## interstitial H near the interface of amorphous SiO2 on amorphous InGaZnO4, 1.9 Å into the amorphous InGaZnO4 from interface 2, bonded to 1 O at charge +1, bonded to 1 O at charge -1
HISS results
remark: one site in one model; shallow levels aren't counted
q for E_VBM ≤ EF ≤ E_CBM in a-InGaZnO4: 1 e